Calculated properties

trigonal PdFe2Co (space group P3m1, No. 156) by r2SCAN+rVV10 -> net magnetic moment μ 2.02 μB/atom
trigonal Al2AsSb (space group P3m1, No. 156) by DFT-PBEsol -> second-order elastic constant C13 32.88 GPa, second-order elastic constant C33 120.8 GPa, second-order elastic constant C44 29.03 GPa, Poisson's ratio (Hill) 0.270, Vickers hardness predicted by an empirical model 4.999 GPa, isotropic aggregate V_P 5.117 km s⁻¹
orthorhombic YSc3AlInN6 (space group Pmm2, No. 25), +0.8% uniaxial strain along [100] by MACE-MPA-0 (machine-learned potential) -> elastic strain energy 0.796 meV atom⁻¹, uniaxial stress (tension positive) 2.683 GPa
Janus SnSSe (space group P3m1, No. 156) by r2SCAN+D3(BJ) -> second-order elastic constant C33 28.35 GPa, second-order elastic constant C44 9.32 GPa
tetragonal Sr2MgMoO6 (strontium magnesium molybdenum oxide) (space group I4/m, No. 87) by DFT (LDA) (remark: doubtful: it includes the strain energy of another functional's geometry) -> formation energy per atom -3.01 eV per atom
BaMnO3 (space group P63mc), spins ferromagnetic by DFT (r2SCAN) -> largest local spin magnetic moment μ_spin 2.780 μB; vs experiment: BaMnO3 (hexagonal, P63/mmc): ordered moment 3 μB (for Mn, 1.8 K)
LiZnB2 (space group P-6m2), at 6 GPa by DFT-PBE -> a-axis length 3.788 angstrom, lattice constant c 3.180 angstrom, ρ 3.948 g/cm3, mean nearest-neighbour (NN) spacing 1.888 angstrom
CoPtCu (space group P3m1) by PET-OMat-S (machine-learned potential) -> formation energy per atom 0.01 eV per atom
diamond (carbon) by LCBOP (force field) (remark: without LO-TO splitting) -> highest-frequency Γ mode without LO–TO splitting 1080 cm-1; vs experiment: highest zone-centre phonon 1332 cm⁻¹ (diamond, single crystal, Raman)
TiP (space group P63/mmc) by DFT-PBEsol -> V/N 15.0 Å³ per atom
Hf3Zr3Al6C10 (space group P3m1) by PET-OMAD-S (machine-learned potential) -> formation energy per atom -0.61 eV per atom
rhombohedral Zn2SeTe (space group R3m, No. 160), +1% uniaxial strain along [0001] by RPBE -> frequency of the lowest Γ-point optical mode (negative values denote imaginary frequencies) 44.20 cm-1
tetragonal Pd2Pt3 (space group I4/mmm, No. 139), on the lattice of Pd2Ni3 by DFT (r2SCAN) -> average DOS within approximately ±0.2 eV of the Fermi level 1.310 states/eV per atom
rhombohedral AlInGa2S6 (space group R3, No. 146), -1.5% uniaxial strain along [11-20] by PBE+D3 (remark: doubtful) -> hole eff. mass (directional harmonic avg.) 0.634 m_0
tetragonal Sr2SnTiO6 (space group P4/mmm, No. 123), on the lattice of Ba2SnTiO6 by AM05+U -> computed direct gap E_g,dir 2.469 eV
PdAuSn8 (space group C222), -1% biaxial strain in the (001) plane by DFT-PBEsol -> a-axis length 6.400 angstrom, b-axis lattice constant 11.39 angstrom, lattice constant c 6.547 angstrom, ρ 8.720 g/cm3, mean nearest-neighbour (NN) spacing 2.787 angstrom, shortest bond length from Pd to its first coordination sphere 2.776 angstrom
trigonal Hf2TiO6 (space group P-3m1, No. 164) by LDA (VWN) -> hole eff. mass (directional harmonic avg.) 0.683 m_0
tetragonal La2CoIn5Ga5 (space group I-4m2, No. 119), +0.5% biaxial strain in the (100) plane by DFT (r2SCAN) -> V/N 23.1 Å³ per atom
HfMoN (space group P3m1) by DFT-PBEsol -> θ_D from elastic constants 457.9 K
CuAu-ordered InGaSb2 by mBJ -> computed direct gap E_g,dir 0.439 eV; vs experiment: Ga0.5In0.5Sb (alloy, F-43m): band gap 0.34 eV
monoclinic W2Mo2Se3Te5 (space group Pm, No. 6), -0.75% biaxial strain in the (001) plane by r2SCAN+D3(BJ) -> a-axis length 6.095 angstrom, b-axis lattice constant 3.394 angstrom, lattice constant c 13.84 angstrom, ρ 8.323 g/cm3, mean nearest-neighbour (NN) spacing 2.642 angstrom, shortest bond length from Mo to its first coordination sphere 2.522 angstrom
MoPt9 (space group P-6m2) by DFT (r2SCAN) -> ρ 20.00 g/cm3, mean nearest-neighbour (NN) spacing 2.740 angstrom, a-axis length 2.759 angstrom, lattice constant c 23.32 angstrom, ⟨d⟩ from the Pt site to its 12 NNs 2.799 angstrom
SnGeSb8Se14 (space group P2/m) by PET-OMat-S (machine-learned potential) (remark: doubtful: it includes the strain energy of another functional's geometry) -> formation energy per atom -0.26 eV per atom
Fe5Co6Pt2Ni (space group P4mm) by EAM (force field) -> compression modulus 207 GPa